First-principles data

Ag5SF4 (space group I4/m) was studied in GGA-PBEsol, where its atomic volume equals 15 A^3/atom.

Ta2Sn (space group I4/mmm) was studied in PET-OMAD-S (machine-learned potential), where its atomic volume equals 19 A^3/atom.

Within GGA-PBEsol, Ca4Bi4O8IBrCl2 (space group Cm) is found to have an atomic volume of 19 A^3/atom.

lithium tetraselenophosphate (space group Pmn2_1) was studied in GGA-PBEsol, where its atomic volume equals 23 A^3/atom.

Rb2AgBiCl6 (space group I4/m) was studied in GGA-PBEsol, where its atomic volume equals 29 A^3/atom.

Ni2C (space group I4/mcm) was studied in HSE (remark: doubtful), where its atomic volume equals 9 A^3/atom.

Ba8ZnHg3O12 (space group P1) was studied in MACE-MPA-0 (machine-learned potential), where its atomic volume equals 20 A^3/atom.

HfTiSiGe (space group P2_1/m) was studied in GGA-PBEsol, where its atomic volume equals 16 A^3/atom.